Computed values

Q: What does harmonic transition-state theory on optB88-vdW//rev-vdW-DF2 give for the reaction CH3CH2OH* → CH2CH2OH* + H* on Ir(111) precovered with 1.9 (MeCp) per nm² (1.61 nm² cell) (remark: the same calculation in rev-vdW-DF2 missed its lab check on clean surfaces' barriers)?
A: The log10 of the rate constant of the forward reaction in s⁻¹ at 200 °C is 2.8, the log10 of the rate constant of the forward reaction in s⁻¹ at 300 °C is 4.4, the log10 of the rate constant of the forward reaction in s⁻¹ at 400 °C is 5.5 and the log₁₀(k_−1/s⁻¹), reverse step, per site with θ = 1 for each reacting adsorbate, T = 300 °C is 4.5.

Q: What does harmonic transition-state theory on RPBE//rev-vdW-DF2 give for the surface reaction CH₃CNC(CH)CH₂* → CH₂C(CH)N* + CH₃C* on θ-phase CuAl₂(101) (Al/Cu termination) (remark: the surface itself rearranges)?
A: The log10 of the rate constant of the forward reaction in s⁻¹ at 200 °C is 0.4, the log10 of the rate constant of the forward reaction in s⁻¹ at 300 °C is 2.5 and the log10 of the rate constant of the forward reaction in s⁻¹ at 400 °C is 4.0.

Task: estimate the harmonic transition-state theory on rev-vdW-DF2 result for CH₃OH(ads) → CH₂OH(ads) + H(ads) on Ru(0001) at a Cl precoverage of 5.9 nm⁻² (1.02 nm² surface supercell) (remark: this method missed its lab check on clean surfaces' barriers).
Answer: log10 of the rate constant of the forward reaction in s⁻¹ at 200 °C 4.5, log10 of the rate constant of the forward reaction in s⁻¹ at 300 °C 5.8, log10 of the rate constant of the forward reaction in s⁻¹ at 400 °C 6.8 and log₁₀(k_−1/s⁻¹), reverse step, per site with θ = 1 for each reacting adsorbate, T = 300 °C 7.6

Task: estimate the harmonic transition-state theory on rev-vdW-DF2 result for the reaction Ni(acac)* → Ni* + acac* on Al-terminated NiAl(100) (acac: acetylacetonate) (remark: this method missed its lab check on barriers; the saddle is mainly another motion than the bond's breaking).
Answer: log10 of the rate constant of the forward reaction in s⁻¹ at 200 °C 10.3, log10 of the rate constant of the forward reaction in s⁻¹ at 300 °C 10.7, log10 of the rate constant of the forward reaction in s⁻¹ at 400 °C 11.0 and log₁₀(k_−1/s⁻¹), reverse step, per site with θ = 1 for each reacting adsorbate, T = 300 °C 7.6